{"compound": "reaction Ni(iPr-amd)2(g) + 3/2 SiH3Cl(g) → NiSi(s) + 2 CH3CH(CH3)NC(CH3)NC(CH3)CH3(g) + 1/2 SiHCl3(g) + 3 H2(g)", "system": "iPr-amd: N,N'-diisopropylacetamidinate", "method": "ωB97M(2) with measured sublimation enthalpies and rev-vdW-DF2's formation energy of the solid", "remark": "the same calculation in ωB97M-V missed its lab check", "enthalpy change of the reaction at 298 K [eV]": -0.38}
{"compound": "reaction WCl5(g) → W(s) + 5/2 Cl2(g)", "method": "ωB97M-V with measured sublimation enthalpies", "remark": "this method missed its lab check", "enthalpy change of the reaction at 298 K [eV]": 4.57}
{"compound": "reaction 2 Al(CH3)3(g) + MoO2F2(g) → Mo(s) + 2 AlF(g) + 2 CO(g) + 3 H2(g) + 4 CH3(g)", "method": "CCSD(T) with measured sublimation enthalpies", "enthalpy change of the reaction at 298 K [eV]": 9.19}
{"compound": "the reaction IrH(CO)4(g) → Ir(s) + 4 CO(g) + 1/2 H2(g)", "method": "CCSD(T) with measured sublimation enthalpies", "enthalpy change of the reaction at 298 K [eV]": 1.64}
{"compound": "reaction Pt(MeCp)(CH3)3(g) + SiH4(g) → PtSi(s) + cyclo[C(CH2)CHCHCHCH](g) + 3/2 C2H4(g) + 4 H2(g)", "method": "ωB97M-V with measured sublimation enthalpies and rev-vdW-DF2's formation energy of the solid", "remark": "this method missed its lab check", "enthalpy change of the reaction at 298 K [eV]": -0.60}
{"compound": "the reaction Rh(C2H4)2(acac)(g) + 19/4 O2(g) → Rh(s) + 2 C2H4(g) + 3 CO2(g) + 2 CO(g) + 7/2 H2O(g)", "system": "acac: acetylacetonate", "method": "ωB97M(2) with measured sublimation enthalpies", "remark": "the same calculation in ωB97M-V missed its lab check", "enthalpy change of the reaction at 298 K [eV]": -18.97}
{"compound": "deposition of solid Ru from RuO4 vapor and 4/5 equiv of gaseous Si2H6 with 8/5 SiO and 12/5 H2O as gaseous byproducts", "method": "ωB97M-V with measured sublimation enthalpies", "remark": "this method missed its lab check", "enthalpy change of the reaction at 298 K [eV]": -7.86}
{"compound": "reaction Ni(CH2CHCH2)Cp(g) + Si2H6(g) → NiSi2(s) + CpH(g) + CH3CHCH2(g) + 2 H2(g)", "method": "CCSD(T) with measured sublimation enthalpies and rev-vdW-DF2's formation energy of the solid", "enthalpy change of the reaction at 298 K [eV]": -2.27}
{"compound": "reaction Ir(acac)(CO)2(g) + 2 AlCl3(g) + 2 H2(g) → IrAl(s) + Al(acac)Cl2(g) + 2 CO(g) + 4 HCl(g)", "system": "acac: acetylacetonate", "method": "ωB97M(2) with measured sublimation enthalpies and rev-vdW-DF2's formation energy of the solid", "remark": "the same calculation in ωB97M-V missed its lab check", "enthalpy change of the reaction at 298 K [eV]": 1.13}
{"compound": "reaction 2 Co(Me-amd)2(g) + SiH2Cl2(g) → Co2Si(s) + 2 HMe-amd(g) + 2 CH3NCNCH3(g) + C2H4(g) + 2 HCl(g)", "system": "HMe-amd: N,N'-dimethylacetamidine, Me-amd: N,N'-dimethylacetamidinate", "method": "ωB97M(2) with measured sublimation enthalpies and rev-vdW-DF2's formation energy of the solid", "remark": "the same calculation in ωB97M-V missed its lab check", "enthalpy change of the reaction at 298 K [eV]": 1.52}
{"compound": "reaction W((CH3)3CN)2(N(CH3)2)2(g) + 5 SiH2I2(g) → WSi2(s) + 2 CH3C(CH2)CH3(g) + 2 CH3NCH2(g) + 3 SiI2(g) + 2 H2(g) + 2 NH3(g) + 4 HI(g)", "method": "ωB97M-V with measured sublimation enthalpies and rev-vdW-DF2's formation energy of the solid", "remark": "this method missed its lab check", "enthalpy change of the reaction at 298 K [eV]": 7.21}
{"compound": "reaction Ta(N(CH3)2)5(g) + 3/2 [Al(N(CH3)2)3]2(g) → Al3Ta(s) + 9/2 HN(CH3)2(g) + 19/2 CH3NCH2(g) + 5/2 H2(g)", "method": "ωB97M(2) with measured sublimation enthalpies and rev-vdW-DF2's formation energy of the solid", "remark": "the same calculation in ωB97M-V missed its lab check", "enthalpy change of the reaction at 298 K [eV]": 16.34}
{"compound": "reaction Sc(N(CH3)2)3(g) + 6 [AlH(CH3)2]2(g) → Al3Sc(s) + 9 Al(CH3)3(g) + 3 HCN(g) + 9 H2(g)", "method": "ωB97M-V with measured sublimation enthalpies and rev-vdW-DF2's formation energy of the solid", "remark": "this method missed its lab check", "enthalpy change of the reaction at 298 K [eV]": 7.05}
{"compound": "reaction Ta((CH3)3CN)(N(CH3)2)3(g) + 2 SiH3CH3(g) → TaSi2(s) + CH3C(CH2)CH3(g) + 1/3 CH3CHCH2(g) + 3 CH3NCH2(g) + HCN(g) + 13/2 H2(g)", "method": "ωB97M(2) with measured sublimation enthalpies and rev-vdW-DF2's formation energy of the solid", "remark": "the same calculation in ωB97M-V missed its lab check", "enthalpy change of the reaction at 298 K [eV]": 6.29}
{"compound": "reaction Rh(CH2CHCH2)3(g) + 1/2 [Al(N(CH3)2)3]2(g) → RhAl(s) + 3 CH3CHCH2(g) + 3 HCN(g) + 3 CH4(g)", "method": "ωB97M(2) with measured sublimation enthalpies and rev-vdW-DF2's formation energy of the solid", "remark": "the same calculation in ωB97M-V missed its lab check", "enthalpy change of the reaction at 298 K [eV]": 0.61}
{"compound": "reaction 7 Al(CH3)3(g) + TiF4(g) → Al3Ti(s) + 4 AlF(g) + 21 CH3(g)", "method": "CCSD(T) with measured sublimation enthalpies and rev-vdW-DF2's formation energy of the solid", "enthalpy change of the reaction at 298 K [eV]": 39.34}
{"compound": "reaction 9 AlH3(N(CH3)3)(g) + 2 Co(CO)3(NO)(g) → Co2Al9(s) + 9 N(CH3)3(g) + 6 CO(g) + 23/2 H2(g) + N2(g) + 2 H2O(g)", "method": "ωB97M(2) with measured sublimation enthalpies and rev-vdW-DF2's formation energy of the solid", "remark": "the same calculation in ωB97M-V missed its lab check", "enthalpy change of the reaction at 298 K [eV]": -0.41}
{"compound": "reaction NbI5(g) + 13/2 SiH3Cl(g) → NbSi2(s) + 5/4 SiI4(g) + 13/4 SiH2Cl2(g) + 13/2 H2(g)", "method": "ωB97M-V with measured sublimation enthalpies and rev-vdW-DF2's formation energy of the solid", "remark": "this method missed its lab check", "enthalpy change of the reaction at 298 K [eV]": -3.73}
{"compound": "reaction of gaseous MoF5 with 13/12 Si3H8(g) to give solid MoSi2, 5/4 SiF4(g) and 13/3 H2(g)", "method": "ωB97M(2) with measured sublimation enthalpies and rev-vdW-DF2's formation energy of the solid", "remark": "the same calculation in ωB97M-V missed its lab check", "enthalpy change of the reaction at 298 K [eV]": -9.26}
{"compound": "the reaction 7/6 Al(CH3)3(g) + TiI4(g) → TiAl(s) + 1/6 AlI3(g) + 7/2 CH3I(g)", "method": "ωB97M-V with measured sublimation enthalpies and rev-vdW-DF2's formation energy of the solid", "remark": "this method missed its lab check", "enthalpy change of the reaction at 298 K [eV]": 2.26}
{"compound": "reaction RuCp2(g) + [AlH(CH3)2]3(g) → RuAl(s) + 2 Al(CH3)3(g) + 2 CpH(g) + 1/2 H2(g)", "method": "ωB97M-V with measured sublimation enthalpies and rev-vdW-DF2's formation energy of the solid", "remark": "this method missed its lab check", "enthalpy change of the reaction at 298 K [eV]": 0.10}
{"compound": "reaction 3 MoBr4(g) + 7 SiHCl3(g) + H2(g) → Mo3Si(s) + 6 SiBr2Cl2(g) + 9 HCl(g)", "method": "ωB97M-V with measured sublimation enthalpies and rev-vdW-DF2's formation energy of the solid", "remark": "this method missed its lab check", "enthalpy change of the reaction at 298 K [eV]": -3.70}
{"compound": "reaction RuH2(PF3)4(g) + SiH3N(CH3)2(g) → RuSi(s) + 4 PF3(g) + CH3NCH2(g) + 3 H2(g)", "method": "ωB97M(2) with measured sublimation enthalpies and rev-vdW-DF2's formation energy of the solid", "remark": "the same calculation in ωB97M-V missed its lab check", "enthalpy change of the reaction at 298 K [eV]": 2.60}
{"compound": "the reaction 3 Ir(acac)3(g) + 5/2 Si2H6(g) → Ir3Si5(s) + 9/2 CH3CHCH2(g) + 9 CH2CO(g) + 9/2 C2H4(g) + 9/2 CO2(g) + 15/2 H2(g)", "system": "acac: acetylacetonate", "method": "ωB97M-V with measured sublimation enthalpies and rev-vdW-DF2's formation energy of the solid", "remark": "this method missed its lab check", "enthalpy change of the reaction at 298 K [eV]": 7.52}